Calculated properties

Al$_8$Cd [#139] by PET-MAD-S 1.6 (machine-learned potential) -> elastic constant C44 33.04 GPa, Poisson's ratio (Hill average) 0.341, longitudinal speed of sound in a polycrystal 5.787 km/s, transverse speed of sound in a polycrystal 2.844 km/s, elastic Debye temperature 372.0 K
LiRhSbSc [#216] by GGA-PBEsol -> elastic constant C44 85.86 GPa, Poisson's ratio (Hill average) 0.278, longitudinal speed of sound in a polycrystal 5.314 km/s, transverse speed of sound in a polycrystal 2.946 km/s, elastic Debye temperature 387.1 K
BaCdZn$_2$ [#160] by PET-MAD-S 1.6 (machine-learned potential) -> elastic constant C44 11.60 GPa, Poisson's ratio (Hill average) 0.304, longitudinal speed of sound in a polycrystal 3.254 km/s, transverse speed of sound in a polycrystal 1.726 km/s, elastic Debye temperature 191.2 K
Ir$_3$Nb$_2$Ru$_3$ [#164] by MACE-MPA-0 (machine-learned potential) -> elastic constant C44 111.9 GPa, Poisson's ratio (Hill average) 0.313, longitudinal speed of sound in a polycrystal 5.822 km/s, transverse speed of sound in a polycrystal 3.040 km/s, elastic Debye temperature 410.1 K
chalcopyrite CuGaS2 [I-42d] by GGA-PBEsol -> elastic constant C44 52.43 GPa, Poisson's ratio (Hill average) 0.310, longitudinal speed of sound in a polycrystal 5.553 km/s, transverse speed of sound in a polycrystal 2.913 km/s, elastic Debye temperature 368.1 K [expt.: Debye temperature 356 K (single crystal)]
Cs$_3$NbO$_8$ [#121] by MACE-MPA-0 (machine-learned potential) -> elastic constant C44 11.39 GPa, Poisson's ratio (Hill average) 0.326, longitudinal speed of sound in a polycrystal 3.340 km/s, transverse speed of sound in a polycrystal 1.699 km/s, elastic Debye temperature 208.8 K
BaFeIrO$_6$ [#149], P = 1.5 GPa by GGA-PBEsol -> elastic constant C44 37.27 GPa, largest spin moment on one atom 1.594 μB, Poisson's ratio (Hill average) 0.338, longitudinal speed of sound in a polycrystal 4.980 km/s, transverse speed of sound in a polycrystal 2.464 km/s, elastic Debye temperature 344.2 K
AsNi$_5$V [#123] by GGA-PBEsol -> elastic constant C44 81.55 GPa, Poisson's ratio (Hill average) 0.354, longitudinal speed of sound in a polycrystal 5.822 km/s, transverse speed of sound in a polycrystal 2.769 km/s, elastic Debye temperature 407.1 K
Au$_6$Co [#166] by PET-OMat-S (machine-learned potential) -> elastic constant C44 1.60 GPa, Poisson's ratio (Hill average) 0.475
NaTiS2 [P-3m1] by HSE -> elastic constant C44 36.11 GPa, Poisson's ratio (Hill average) 0.240, longitudinal speed of sound in a polycrystal 6.348 km/s, transverse speed of sound in a polycrystal 3.713 km/s, elastic Debye temperature 468.9 K
CrPt$_4$ [#87] by MACE-MPA-0 (machine-learned potential) (remark: not the ground state) -> elastic constant C44 108.5 GPa, Poisson's ratio (Hill average) 0.336, longitudinal speed of sound in a polycrystal 4.315 km/s, transverse speed of sound in a polycrystal 2.145 km/s, elastic Debye temperature 289.6 K
Co$_2$PtSi$_4$W$_2$ [#156] by PET-OMat-S (machine-learned potential) -> elastic constant C44 32.48 GPa, Poisson's ratio (Hill average) 0.410, longitudinal speed of sound in a polycrystal 4.832 km/s, transverse speed of sound in a polycrystal 1.891 km/s, elastic Debye temperature 259.4 K
Ag$_2$Sn$_3$Sr [#191] by PET-OMat-S (machine-learned potential) -> elastic constant C44 9.23 GPa, Poisson's ratio (Hill average) 0.359, longitudinal speed of sound in a polycrystal 3.147 km/s, transverse speed of sound in a polycrystal 1.475 km/s, elastic Debye temperature 164.4 K
InNiSb [#216] by r²SCAN -> elastic constant C44 32.92 GPa, Poisson's ratio (Hill average) 0.325, longitudinal speed of sound in a polycrystal 4.203 km/s, transverse speed of sound in a polycrystal 2.141 km/s, elastic Debye temperature 262.7 K
LiRuSiTa [#216] by GGA-PBEsol -> elastic constant C44 138.5 GPa, Poisson's ratio (Hill average) 0.290, longitudinal speed of sound in a polycrystal 5.829 km/s, transverse speed of sound in a polycrystal 3.170 km/s, elastic Debye temperature 443.1 K
AuMgSb [#186] by MACE-MPA-0 (machine-learned potential) -> elastic constant C44 6.98 GPa, Poisson's ratio (Hill average) 0.405, longitudinal speed of sound in a polycrystal 2.798 km/s, transverse speed of sound in a polycrystal 1.119 km/s, elastic Debye temperature 132.0 K
InPt$_3$Sc$_4$ [#166] by PET-OMat-S (machine-learned potential) -> elastic constant C44 12.88 GPa, Poisson's ratio (Hill average) 0.400, longitudinal speed of sound in a polycrystal 3.886 km/s, transverse speed of sound in a polycrystal 1.587 km/s, elastic Debye temperature 200.2 K
AlF$_6$Rb$_2$ [#164], P = 15 GPa by PET-MAD-S 1.6 (machine-learned potential) -> elastic constant C44 37.79 GPa, Poisson's ratio (Hill average) 0.353, longitudinal speed of sound in a polycrystal 5.594 km/s, transverse speed of sound in a polycrystal 2.668 km/s, elastic Debye temperature 390.4 K
CaO$_6$V$_2$ [#162] by CHGNet 0.3.0 (machine-learned potential) -> elastic constant C44 20.42 GPa, Poisson's ratio (Hill average) 0.388, longitudinal speed of sound in a polycrystal 5.384 km/s, transverse speed of sound in a polycrystal 2.300 km/s, elastic Debye temperature 335.8 K
Li3GdSb2 [P-3m1] by PET-OMat-S (machine-learned potential) -> elastic constant C44 32.03 GPa, Poisson's ratio (Hill average) 0.195, longitudinal speed of sound in a polycrystal 3.965 km/s, transverse speed of sound in a polycrystal 2.441 km/s, elastic Debye temperature 287.4 K
F$_6$Na$_2$Ti [#162], fixed Ag$_2$TiF$_6$ cell by PET-MAD-S 1.6+D3(BJ) (machine-learned potential) -> elastic constant C44 17.11 GPa, Poisson's ratio (Hill average) 0.223, longitudinal speed of sound in a polycrystal 4.070 km/s, transverse speed of sound in a polycrystal 2.431 km/s, elastic Debye temperature 330.9 K
ZrNbV2Ge2 [P4mm] by PET-OMat-S (machine-learned potential) -> elastic constant C44 88.78 GPa, Poisson's ratio (Hill average) 0.349
HfO$_6$Zr$_5$ [#189] by HSE -> elastic constant C44 145.1 GPa, Poisson's ratio (Hill average) 0.240, longitudinal speed of sound in a polycrystal 7.076 km/s, transverse speed of sound in a polycrystal 4.139 km/s, elastic Debye temperature 586.2 K
KLuO$_2$ [#194], P = 10 GPa by PET-OMat-S (machine-learned potential) -> elastic constant C44 52.85 GPa, Poisson's ratio (Hill average) 0.270, longitudinal speed of sound in a polycrystal 5.481 km/s, transverse speed of sound in a polycrystal 3.076 km/s, elastic Debye temperature 422.4 K